Computed values

Task: estimate the r²SCAN result for Co2HfMg (space group Fm-3m).
Answer: bulk elastic modulus 153 GPa

Task: estimate the HSE result for BaIrRhSn2 (space group I-4m2) (+2.4% equibiaxial strain in (100), other strain components zero).
Answer: calculated energy band gap 0.0 eV

Task: estimate the r²SCAN result for B3Cr5 (space group I4/mcm) (+0.75% equibiaxial strain in (001)).
Answer: εzz (z normal to the (001) plane) -0.464 %

Q: What does HSE give for Ba2MgZn (space group Imm2)?
A: The average DOS within approximately ±0.2 eV of the Fermi level is 0.891 states/eV per atom and the average electron speed at the Fermi level is 3.603 10⁵ m/s.

Q: What does GW (G0W0@r²SCAN) give for O5PV (space group P42/mbc) (uniaxially strained by +2% along [001])?
A: The calculated min. direct gap is 3.867 eV.

Task: estimate the DFT-LDA result for FeNi3 (space group Pmmn) (-3% equibiaxial strain in (001)).
Answer: calculated energy band gap 0.0 eV

Q: What does GGA-PBEsol give for AlAu6In (space group P4/mmm)?
A: The bulk elastic modulus is 150 GPa.

Task: estimate the GGA-PBEsol result for Ge3Ti (space group Cmcm).
Answer: bulk elastic modulus 107 GPa

Task: estimate the DFT-LDA result for Hg4MgSeTe4 (space group Imm2).
Answer: calculated energy band gap 0.0 eV

Q: What does HSE give for Al4Te3O3 (space group Cm)?
A: The calculated min. direct gap is 2.691 eV.

Q: What does GGA-PBEsol give for Ga3Ir7 (space group C2/m)?
A: The calculated energy band gap is 0.0 eV.

Task: estimate the GGA-PBEsol result for OsTa5 (space group P4/mmm).
Answer: atomic volume 17 A^3/atom

Q: What does AK13 give for K3NaNb4O12 (space group Im-3m) (remark: doubtful)?
A: The mh* (harmonic average over directions) is 1.799 m₀.

Q: What does r²SCAN give for CuNi2Se6 (space group C2/m) (uniaxially strained by -2% along [010]) (remark: doubtful: it relaxed to a cell whose proportions differ from the given one's by over 8%)?
A: The average DOS within approximately ±0.2 eV of the Fermi level is 0.429 states/eV per atom, the total energy per atom referenced to zero strain is 2.910 meV per atom and the σ (uniaxial, tension positive) is -2.437 GPa.

Q: What does MACE-MPA-0 (machine-learned potential) give for AuBiO2 (space group P63/mmc)?
A: The elastic stiffness c44 is 12.42 GPa and the Voigt-Reuss-Hill Poisson ratio ν_VRH is 0.389.

Q: What does MACE-MPA-0 (machine-learned potential) give for K2ZnCoH6 (space group P-3m1)?
A: The bulk elastic modulus is 28 GPa.

Task: estimate the PET-MAD-S 1.6 (machine-learned potential) result for CInSSc (space group P2/m) (uniaxially strained by +1.5% along [001]).
Answer: total energy per atom referenced to zero strain 1.991 meV per atom and σ (uniaxial, tension positive) 2.608 GPa

Q: What does PET-OMat-S (machine-learned potential) give for RhCo6 (space group C2/m)?
A: The bulk elastic modulus is 167 GPa.

Task: estimate the r²SCAN result for Al2Au2Ga (space group Cmc21) (remark: without LO-TO splitting).
Answer: highest Γ-point phonon frequency 302 1/cm

Q: What does GGA-PBEsol give for Fe6IrSi (space group R-3m)?
A: The lowest zone-centre optic mode frequency (negative when imaginary) is 128.6 1/cm.

Task: estimate the GGA-PBEsol result for CTe2 (space group Pbcn).
Answer: calculated energy band gap 0.8 eV

Q: What does HSE give for Ca2ScTaO6 (space group P4/mmm)?
A: The calculated energy band gap is 3.2 eV.

Task: estimate the PET-OMat-S (machine-learned potential) result for AlAs4Ga6N3 (space group R3m).
Answer: bulk elastic modulus 79 GPa

Q: What does MACE-MPA-0 (machine-learned potential) give for Fe3Ni2 (space group P4/mmm) (uniaxially strained by -0.8% along [100])?
A: The total energy per atom referenced to zero strain is 0.556 meV per atom and the σ (uniaxial, tension positive) is -1.971 GPa.

Q: What does MACE-MPA-0 (machine-learned potential) give for FeMn4Pd (space group Amm2)?
A: The atomic volume is 12 A^3/atom.

Task: estimate the PET-OMat-S (machine-learned potential) result for Fe2NbS9Sr3 (space group P-3m1).
Answer: atomic volume 21 A^3/atom

Q: What does SevenNet-0+D3(BJ) (machine-learned potential) give for Hf4S5Se5Zr (space group P3m1)?
A: The atomic volume is 23 A^3/atom.

Q: What does HSE give for S2Te4V3 (space group P3m1) (spin-polarized, FM)?
A: The calculated energy band gap is 0.0 eV.

Q: What does MACE-MPA-0 (machine-learned potential) give for Gd2Co2B3C (space group P1)?
A: The atomic volume is 13 A^3/atom.

Q: What does HSE give for Al3CrO8Zn2 (space group R-3m)?
A: The calculated energy band gap is 5.2 eV.

Task: estimate the r²SCAN+rVV10 result for I3IrTe6 (space group R-3c).
Answer: atomic volume 35 A^3/atom

Q: What does GGA-PBEsol give for BaBiO3 (space group Pm-3m) (at 6 GPa) (remark: doubtful: the cells may differ in a second way, such as a distortion that only some of them made, so their differences needn't come from the stated change)?
A: The mean nearest-neighbour distance is 2.323 Å, the shortest Bi–neighbor distance in the first coordination shell is 2.142 Å and the maximum distance from Bi to its first-shell neighbors is 2.155 Å.